Formula; Symmetry; Case; Method; Remark; Result
In2SeS; R3m; sheet, 4 layers; PBE+D3(BJ); doubtful; valence band maximum below the vacuum level 5.92 eV
HfZrN2Cl2; R3m; sheet, 2 layers; PBE+D3(BJ); -; calculated band gap 2.00 eV